DFT results

Within DFT-r2SCAN, Al₃Ir [P6₃/mmc, no. 194] is found to have a bulk electronic density of states at EF of 0.224 states/(eV atom).